Simulation summary

compound  system  functional  remark  dissociation energy into 2 separate interstitial F atoms 6.3 Å into amorphous InGaZnO4 (positive if bound), Fermi level at the valence band maximum of amorphous InGaZnO4 [eV]  binding energy (positive if bound) relative to 2 separate atoms of interstitial F 6.3 Å into the amorphous InGaZnO4, Fermi level at mid-gap of amorphous InGaZnO4 [eV]
O vacancy with 2 added F atoms near the amorphous Al2O3/amorphous InGaZnO4 interface  2.5 Å into the amorphous InGaZnO4 from interface 2  r²SCAN  one site in one model; a nearby site is lower; a lower state of another sort isn't counted; a lower structure may be missing; not checked against measurements  0.67  2.23